{"compound": "ZyALD (CpZr(NMe2)3) on clean Cu(100)", "system": "molecularly adsorbed at 0.99 per nm²", "method": "r²SCAN+rVV10", "minimum N-Cu distance between adsorbate N and surface Cu [angstrom]": 2.14, "maximum adsorption-induced Zr–N bond length change [angstrom]": 0.120, "maximum adsorption-induced Zr–C bond length change [angstrom]": 0.086, "maximum adsorption-induced C–N bond length change [angstrom]": 0.018}